r2SCAN meta-GGA gives MgS4SnSr (I-4) a ρ_calc of 3.28 g cm⁻³, a decomposition energy (negative if stable) of 43 meV atom⁻¹ and an atomisation energy per atom of 4.02 eV per atom.
r2SCAN meta-GGA predicts that paraelectric hexagonal GaO3Y has an average volume per atom of 12.4 Å^3/atom.
r2SCAN meta-GGA gives O2STb2 (P-3m1) (remark: 4f moments left out) a net magnetic moment μ of 0.00 μB/atom.
r2SCAN meta-GGA gives NbO6ScSr2 (Fm-3m) a net magnetic moment μ of 0.00 μB/atom.